Simulation summary

We ran SevenNet-l3i5 (machine-learned potential) on ordered Sn0.5Ge0.5 (Imm2) and found that its mean atomic volume is 29 Å³/atom.

When HfSi2O6 (C2) (+1.6% biaxial strain in the (001) plane, other dimensions held) is calculated with HSE06@PBE, the calculated smallest direct gap is 6.915 eV.

When Mg2ZrSnO6 (P4/mmm) is calculated with DFT (LDA), the c33 is 350.9 GPa and the c44 is 49.24 GPa.

When Mo3W3Ta (Cm) is calculated with DFT (r2SCAN), the average DOS within approximately ±0.2 eV of the Fermi level is 0.409 states/eV per atom.